interstitial hydrogen near the interface between amorphous SiO2 and the underlying amorphous InGaZnO4, depth of 1.9 Å in amorphous InGaZnO4 from interface 2, 1 O neighbor(s) in charge state +1, 1 O neighbor(s) in charge state -1; HISS (remark: one site in one model; one charge is only metastable; the glass itself may hold the carrier; the H stays a proton, with its electrons on the stack's own atoms; the same calculation in HSE06 missed its lab check); E(+1/-1) − E_V, with E_V of amorphous InGaZnO4 3.87 eV